Calculated properties

At the DFT (PBEsol) level, anatase hafnium(IV) oxide shows a static relative permittivity of 12.8. In experiments on HfO2 (phase not stated), the static permittivity is 25 (298 K).